Calculated properties

* CaFe$_{11}$O$_{16}$ (C222, orthorhombic): r2SCAN+U enthalpy of formation -1.7 eV per atom
* LuRh(BO$_3$)$_2$ (R-3, rhombohedral): r2SCAN+rVV10 enthalpy of formation -2.6 eV per atom
* Mn$_2$CoGa (Ama2, orthorhombic): r2SCAN meta-GGA enthalpy of formation -0.2 eV per atom
* Li$_7$Y$_3$Ag$_2$P$_6$ (P31m, trigonal): r2SCAN meta-GGA enthalpy of formation -1.0 eV per atom
* Na$_3$Mg$_2$Cd$_4$P$_5$ (R-3m, rhombohedral): r2SCAN meta-GGA enthalpy of formation -0.5 eV per atom
* Fe$_3$Cr$_8$S$_{16}$ (P-4m2, tetragonal): r2SCAN meta-GGA enthalpy of formation -0.9 eV per atom
* B2H6 (Cmce): r2SCAN+D4 enthalpy of formation 0.0 eV per atom
* Ti$_2$MnRh$_5$B$_2$ (P4/mbm, tetragonal): GGA-PBEsol enthalpy of formation -0.6 eV per atom